Crystal & Space group & Theory & Reflectance dip wavelength [nm] & Reflectivity at the bottom of the spectral dip [%] \\
\hline
Ba2Pd4CuGe3 & P-4m2 & r2SCAN & 450 & 34 \\
ZrTa2N4 & Cmcm & r2SCAN & 460 & 21 \\
ScMn3Rh4 & Im-3m & r2SCAN & 490 & 43 \\
ordered Ba0.25Sr0.75Ag & Im-3m & r2SCAN & 720 & 30 \\
SrPtSnSi2 & I4mm & r2SCAN & 480 & 47 \\
MgFeCoP2 & I-4m2 & r2SCAN & 460 & 34 \\
Ta3In & P4/mmm & r2SCAN & 520 & 48 \\
LaPO & Cmcm & r2SCAN & 540 & 14 \\
CaMnNiAs2 & I-4m2 & r2SCAN & 530 & 36 \\
TiCuAuIn & F-43m & r2SCAN & 510 & 38 \\
Sc2RuGa & P4/mmm & r2SCAN & 450 & 46 \\
Dy5Mg24 & I-43m & r2SCAN & 500 & 66 \\
Ti2MoFe5B2 & P4/mbm & r2SCAN & 390 & 58 \\
Y2AsTe & P63/mmc & r2SCAN+rVV10 & 440 & 28 \\
Ag6SF5 & C2/m & r2SCAN & 460 & 13 \\
Sc4AuGeC & Cmcm & r2SCAN & 740 & 43 \\